Simulation summary

trigonal Cl₆InNiRb (P312, No. 149), neutral native Rb interstitial, 27 atoms per supercell by PBEsol => total spin magnetic moment of the cell 5 μB, highest spin magnetic moment among all atomic sites 1.314 μB